First-principles data

β-SiZr in Cmcm, (1 1 1) slab by PBEsol → E_vac − EF 4.17 eV
Ir₂Si in Pnma, (0 0 1) slab by r2SCAN → E_vac − EF 5.05 eV
ClY in R3̄m, (0001) slab by r2SCAN+rVV10 → E_vac − EF 3.96 eV
Ba₃O₉Ru₂ in R3̄m, (011̄8) slab by r2SCAN → E_vac − EF 4.93 eV